Computed values

SevenNet-l3i5 (machine-learned potential) predicts that a (100)-oriented surface of O4SiTi (Cmmm) (t_film = 12.6 Å) has a surface energy of 0.61 J/m2.
LDA predicts that a (100)-oriented surface of Li3PS2Se2 (P-42_1m) (t_film = 9.2 Å) (remark: doubtful: it includes the strain energy of another functional's geometry) has a surface energy of 0.37 J/m2.